First-principles data

Q: What does r2SCAN give for SnOs2RuW3Ta2Ti (P4/nmm, No. 129)?
A: The density is 16.28 g/cm³, the energy above competing phases is 35 meV/atom, the cohesive energy is 7.35 eV/atom and the states at Fermi level is 0.35 per eV per atom.

Task: estimate the r2SCAN result for Ta3CuO8 (P-62m, No. 189).
Answer: density 9.11 g/cm³, energy above competing phases 85 meV/atom and cohesive energy 6.89 eV/atom

Q: What does r2SCAN+rVV10 give for BeP2 (I41/amd, No. 141)?
A: The density is 2.52 g/cm³, the cohesive energy is 4.00 eV/atom and the states at Fermi level is 0.01 per eV per atom.
In experiments on BeP2 (phase not stated), the density is 2.49 g/cm³.

Q: What does r2SCAN give for V4TiC5 (R-3m, No. 166)?
A: The density is 5.67 g/cm³, the energy above competing phases is 53 meV/atom, the cohesive energy is 6.77 eV/atom and the states at Fermi level is 0.36 per eV per atom.